Calculated properties

According to G0W0@ωB97X-D3(BJ)//ωB97X-D3(BJ), gaseous CH2FCHF2 (name: 1,1,2-trifluoroethane) (remark: not checked against measurements) has an ionisation energy of occupied level 11, counted from the highest, degenerate levels grouped of 22.5 eV, an ionisation energy of occupied level 12, counted from the highest, degenerate levels grouped of 25.7 eV, an ionisation energy of occupied level 13, counted from the highest, degenerate levels grouped of 38.0 eV and an ionisation energy of occupied level 14, counted from the highest, degenerate levels grouped of 39.7 eV.